Computed values

Calculations on the reaction Si-O + HF → Si-F + H-O of one molecule with one Si-O bond in amorphous-phase Y$_{2}$Si$_{2}$O$_{7}$ (mean over 2 typical bonds) with r2SCAN+rVV10 (remark: barely checked against measurements; a learned potential made the glass; probably about 0.2 eV too low, to judge by coupled cluster on molecules; the search is unsure in glasses with a metal; many such bonds gave no path; at some sites a higher saddle may lie on the way; at some sites it includes the molecule's move from another atom, where it may react more easily; at some sites the H passes by way of another atom) yield an activation barrier ΔE‡ referenced to the molecule's most stable precursor state at the bond of 1.31 eV.
Calculations on a C atom (bonded to H and 2 C; one of 4 alike) of intact adsorbed HfCp2Cl2 on hydroxylated ($\bar{1}$11) face of monoclinic-phase ZrO$_{2}$ bearing 4.5 bridging OH groups per square nanometer (coverage 0.75 per nm²) with HSE06 ΔSCF on r2SCAN+rVV10 geometries (remark: not checked against measurements; partly dissociated, with a bond stretched by over 18%; at best metastable, as a reacted form is lower; a bond of the surface opens) yield a core-level C 1s binding-energy shift (relative to C bonded to H, 2 C and Hf in gaseous HfCp2Cl2) of -2.33 eV.